First-principles data

## an NbOI2-type monolayer of NbOI2, at +4% strain along the metal-oxygen chain axis with the other axis held, uniform polarization reversal at fixed lattice, s is the path length over all atoms
r²SCAN+rVV10 results
remark: not checked against measurements
energy with respect to the initial configuration at s = 0.08 Å: 10.2 meV per 8-atom cell
energy with respect to the initial configuration at s = 0.17 Å: 103.7 meV per 8-atom cell
energy with respect to the initial configuration at s = 0.26 Å: 176.8 meV per 8-atom cell
energy with respect to the initial configuration at s = 0.4 Å: 51.1 meV per 8-atom cell
energy with respect to the initial configuration at s = 0.51 Å: 19.1 meV per 8-atom cell